r2SCAN+rVV10//rev-vdW-DF2 gives CH3C(O)CHCCH adsorbed on Mo(321) (remark: the same calculation in rev-vdW-DF2 missed its lab check) a reaction energy to form it from the gases CH4, H2O and H2 of 2.91 eV.
RPBE//rev-vdW-DF2 gives the Ru(PF3) adsorbate on Ru(0001) (remark: the same calculation in rev-vdW-DF2 missed its lab check; a bond is so stretched that an adsorbate may be little more than its pieces; a ligand is bound by another atom than usual) a formation energy referenced to solid Ru and gas-phase HF, PH3 and H2 of -0.86 eV.
r2SCAN+rVV10//rev-vdW-DF2 predicts that SiBr/MoSi2(110) (tetragonal phase, Mo/Si-terminated) (remark: the same calculation in rev-vdW-DF2 missed its lab check; some starts fell apart, so it may be short-lived) has a reaction energy to form it from the gases SiH4, HBr and H2 of -1.65 eV.
rev-vdW-DF2 gives RhCl(PF3) adsorbed on Rh(111) precovered with 6.0 Cl per nm² (1.01 nm² cell) (remark: this method missed its lab check on clean surfaces; the layer rearranges into a higher form than its reference, and a lower one may exist; an adsorbed state may be short-lived) a ΔE_f (vs. Rh(s), HCl(g), HF(g), PH3(g), H2(g)) of -1.76 eV and a coverage-induced change in adsorption energy from the clean surface (positive if weaker) of 1.44 eV.
rev-vdW-DF2 predicts that atomic H adsorbed on Si-terminated, (111)-oriented C54-TiSi2 precovered with 15.4 × 10¹⁴ Si atoms/cm² (lateral cell area: 1.82 nm²) (remark: this method missed its lab check on clean surfaces; the surface itself rearranges; the layer rearranges into a lower form than its reference; the layer is metastable) has an energy of formation from H2(g) of -0.45 eV.
DFT (r2SCAN) gives F_O in a-InGaZnO4 (cooling rate 270 K/ps) (O site, original bond lengths Ga–O 1.84 Å, Zn–O 1.98 and 2.15 Å, In–O 2.20 Å, E_F at the CBM, referenced to ½F2 and ½O2) (remark: a learned potential made the glass; not checked against measurements; one site in one model) an E_form, charge state +1 of -0.61 eV and an E_form, charge state -1 of 0.62 eV.
r2SCAN+rVV10//rev-vdW-DF2 gives Al/Ir-terminated IrAl(110) with adsorbed CH3C(CH)CH (remark: the same calculation in rev-vdW-DF2 missed its lab check) an E_f (vs. CH4(g), H2(g)) of 3.90 eV.
optB88-vdW//rev-vdW-DF2 gives CH2 adsorbed on CH-precovered Ir(111) with 7.8 CH per nm² (lateral cell area: 1.03 nm²) (remark: the same calculation in rev-vdW-DF2 missed its lab check on clean surfaces) an E_f (vs. CH4(g), H2(g)) of 0.98 eV.